DFT results

crystal; space group; system; functional; result
wurtzite BAs; P63mc; -; DFT (r2SCAN); heat of formation -0.09 eV per atom
WTc3AlB4; Imm2; -; a learned potential, which relaxed it where DFT didn't; "relaxed volume (MLIP only) 10.74 Å3/atom; MLIP formation energy of the MLIP-relaxed structure -0.234 eV per atom; energy above hull after MLIP-only relaxation 189 meV per atom"
TiO(SeO4); P21/c, no. 14; gap: HSE06; the Bethe-Salpeter equation (on r2SCAN's bands, from HSE06's gap); E_opt (lowest bright exciton, band gap from HSE06) 4.19 eV
GeF2·H2O; P21, no. 4; -; r2SCAN+D4; cell volume per atom 11.2 Å3/atom
Rb3TmU3O12; R-3m, no. 166; -; DFT (r2SCAN); "modulus of rigidity 70 GPa; Young's modulus (Y) 179 GPa"
RbCuS; Cmcm, no. 63; -; DD-r2SCANH with spin-orbit coupling; computed VBM–CBM gap 3.74 eV
sulvanite Cu3NbTe4; P-43m; -; DFT (r2SCAN); "ρ_calc 6.22 g/cm³; energy relative to competing phases -101 meV per atom; cohesive energy Ec 3.76 eV per atom"
β-SrBr2; -; -; hybrid DFT (HSE06); computed direct gap Eg^dir 5.62 eV